First-principles data

Crystal, Method, Minimum adsorbate–surface Ti–N distance [Å], Shortest bond between an Ti atom of the adsorbate and an Ti atom of the surface [Å], Minimum adsorbate–surface O–Ti distance [Å], C–C bond length in the adsorbate [Å], Maximum Ti-O bond length within the adsorbate [Å], d(C–O) in the adsorbate [Å]
TiO(CH3CH(CH3)O)2 adsorbed on the (100) surface of TiN terminated by both N and Ti, rev-vdW-DF2, 1.94, 2.73, 2.00, 1.52, 1.97, 1.43